Calculated properties

tantalum impurity at the CSL Σ9 (221)[1-10] symmetric tilt boundary in fcc iridium, most compressed Ir substitutional site, solute coverage 1/0.89 nm⁻² by r²SCAN (remark: this method missed its lab check) => impurity segregation energy with respect to the substitutional position in bulk Ir (negative = attractive) 0.18 eV